DFT results

Calculations on C on O's site next to Sc on Hf's site in monoclinic HfO2 (P21/c) (charge +2, spin 1/2, on the O site with 3 Hf at a mean 2.08 Å, about C1 symmetry, nucleus: Hf with 6 O at 2.03 to 2.29 Å and 1 C at 2.44 Å, 2.44 Å from the atom with the most spin) with r2SCAN on HSE06 geometries (remark: the isotropic part lacks core polarization) yield an isotropic hyperfine coupling constant of ¹⁷⁷Hf of 57.5 MHz and a dipolar ¹⁷⁷Hf hyperfine coupling constant T (A∥ = a_iso + 2T) of 6.03 MHz.